formula; space group; system; functional; remark; result
ZnInGaO4; R3m; Si on Zn's site, ordered model, charge +2, no free-carrier scattering, 1e20 defects/cm³; PBEsol (partly with r2SCAN force constants) + T-matrix and Boltzmann transport; "the same calculation in r2SCAN missed its lab check on dopants that give free carriers; the defect's scattering is probably a little low; the real, disordered material conducts heat much less well"; "mode-averaged phonon-defect scattering rate at ν = 0.5 THz 0.11 ns⁻¹; mode-averaged phonon-defect scattering rate at ν = 1 THz 2.2 ns⁻¹; mode-averaged phonon-defect scattering rate at ν = 1.5 THz 18 ns⁻¹; mode-averaged phonon-defect scattering rate at ν = 2 THz 130 ns⁻¹; mode-averaged phonon-defect scattering rate at ν = 3 THz 50 ns⁻¹; mode-averaged phonon-defect scattering rate at ν = 4 THz 94 ns⁻¹"
c-boron nitride; -; Y atom occupying a B lattice site (Y_B), uncharged defects, concentration 1×10^20 cm^-3; HSE06 (partly with r2SCAN force constants) + T-matrix and Boltzmann transport; "the same calculation in r2SCAN missed its lab check; from a small supercell, whose images affect the defect strongly"; "mode-averaged phonon-defect scattering rate at ν = 3 THz 8.9 ns⁻¹; mode-averaged phonon-defect scattering rate at ν = 4 THz 370 ns⁻¹; mode-averaged phonon-defect scattering rate at ν = 6 THz 100 ns⁻¹; mode-averaged phonon-defect scattering rate at ν = 8 THz 67 ns⁻¹; mode-averaged phonon-defect scattering rate at ν = 12 THz 110 ns⁻¹; mode-averaged phonon-defect scattering rate at ν = 16 THz 130 ns⁻¹"
3C-carborundum; F-43m; Fe atom occupying a C lattice site (Fe_C), 1 × 10²⁰ defects per cm³ in the +2 charge state, 2 unpaired spins each, iron displaced to an interstitial-like position next to its vacated site, excluding scattering by free carriers; PBEsol (partly with r2SCAN force constants) + T-matrix and Boltzmann transport; "the same calculation in r2SCAN missed its lab check on dopants that give free carriers; the defect's scattering is probably a little low; leaves out scattering by the defect's spin or reorientation; from a small supercell, whose images affect the defect strongly; rough, as it relaxed to another structure than r2SCAN's; that move may be an artifact of one k-point; rough, as its distortion may be an artifact of one k-point; sensitive to a small gap between the defect's levels"; "mode-averaged phonon-defect scattering rate at ν = 2 THz 1.6 ns⁻¹; mode-averaged phonon-defect scattering rate at ν = 3 THz 28 ns⁻¹; mode-averaged phonon-defect scattering rate at ν = 4 THz 210 ns⁻¹; mode-averaged phonon-defect scattering rate at ν = 6 THz 220 ns⁻¹; mode-averaged phonon-defect scattering rate at ν = 8 THz 220 ns⁻¹; mode-averaged phonon-defect scattering rate at ν = 12 THz 200 ns⁻¹"
zinc-blende GaAs; F-43m; interstitial F, charge -1, no free-carrier scattering, 1e20 defects/cm³; HSE06 (partly with r2SCAN force constants) + T-matrix and Boltzmann transport; "the same calculation in r2SCAN missed its lab check on dopants that give free carriers; the defect's scattering is probably a little low"; "mode-averaged phonon-defect scattering rate at ν = 0.5 THz 0.062 ns⁻¹; mode-averaged phonon-defect scattering rate at ν = 1 THz 30 ns⁻¹; mode-averaged phonon-defect scattering rate at ν = 1.5 THz 12 ns⁻¹; mode-averaged phonon-defect scattering rate at ν = 2 THz 34 ns⁻¹; mode-averaged phonon-defect scattering rate at ν = 3 THz 41 ns⁻¹; mode-averaged phonon-defect scattering rate at ν = 4 THz 9.2 ns⁻¹"